First-principles data

r²SCAN ΔSCF on r²SCAN+rVV10 geometries gives a Pt atom (in C9H15Pt; bonded to 8 C) of the adsorbed product of the step Pt(MeCp)Me3 → C9H15Pt* + H* (Pt(MeCp)Me3 dissociates at a C-H bond of the ring's methyl) on Pt(111), with a quarter layer of O in fcc hollows (2×2) (coverage 0.94 per nm²) (remark: not checked against measurements; the program warned about the relaxation's electronic state; the product may have lower forms; less sure for a transition metal in a compound) a core-level Pt 4f7/2 binding-energy shift (relative to Pt bonded to 8 C in gaseous Pt(MeCp)Me3, after adding the adsorbate-free surface's work function) of -0.05 eV, an initial-state part of the Pt 4f7/2 shift (relative to Pt bonded to 8 C in gaseous Pt(MeCp)Me3, after adding the adsorbate-free surface's work function) of 2.16 eV and a final-state (screening) part of the Pt 4f7/2 shift (relative to Pt bonded to 8 C in gaseous Pt(MeCp)Me3, after adding the adsorbate-free surface's work function) of -2.21 eV.